Computed values

formula	case	method	remark	core-electron binding energy shift ΔCEBE of In 3d from the In mean in the defect-free film [eV]
amorphous In2O3	In atom (with a share of the trapped electrons; neighbours O at 2.11, 2.24, 2.36 and 2.37 Å; nearest metal In at 2.82 Å; 2.71 Å from the defect) at interstitial H (charge -1; as a hydroxyl; nearest metals In at 2.5 Å, In at 2.6 Å, In at 2.7 Å, In at 2.8 Å and In at 2.9 Å)	HSE06 ΔSCF on r2SCAN geometries	not checked against measurements; a learned potential made the glass; it may ionize in a larger cell; metals trap two of the electrons, and in HSE06 such forms are almost never as stable as charge +1; includes a lasting rearrangement of the glass; without the cell's charged background, about 0.2 eV higher per unit of positive charge	0.05